crystal  case  theory  remark  result
amorphous In-Zn oxide (In:Zn = 1:2)  Zn atom (bonded to 4 O at 1.90 to 2.03 Å), defect-free, quenched sample 6  HSE06 on r2SCAN geometries  such values missed their lab check; a learned potential made the glass  ⁶⁷Zn C_Q 20.2 MHz
amorphous InGaZnO4 (cooled at 270 K/ps)  Zn atom (neighbours O at 1.91 and 1.94 Å; H at 1.55 Å; nearest metal Zn at 2.95 Å; 1.55 Å from the defect) at an O vacancy with one H 2.1 Å away (charge -1; as H on metal; the missing O was bonded to 1 Ga and 3 Zn; the metals nearest to the vacant site are Ga at 1.7 Å, Zn at 1.8 Å, Zn at 2.0 Å, Zn at 2.6 Å and Zn at 2.7 Å)  HSE06 on r2SCAN geometries  such values missed their lab check; a learned potential made the glass; it may ionize in a larger cell; metals trap two of the electrons, and in HSE06 such forms are almost never as stable as charge +1; includes a lasting rearrangement of the glass  ⁶⁷Zn C_Q 54.3 MHz; EFG asymmetry parameter η 0.46